Simulation summary

| Compound | Case | Functional | Remark | Smallest Co-Si spacing around the Co solute [Å] | Smallest Co-W spacing around the Co solute [Å] | Bader charge on the Co solute atom [e] | Hirshfeld spin moment of the Co solute [Bohr magnetons] | Voronoi cell volume of the Co solute [Å³] |
|---|---|---|---|---|---|---|---|---|
| Co in place of Si at the coincidence heterointerface of tetragonal WSi2(110) and Si-terminated zinc-blende (3C) SiC(111) | most stable site, one solute atom per 0.71 nm², matched at 4:9 surface cells, rotated by 0.2°, SiC strained by -1.7% and -2.5% | DFT (r2SCAN) | an idealized interface, with no sites tried inside the SiC; may not be fully relaxed | 2.30 | 2.50 | -0.29 | 0.92 | 14.2 |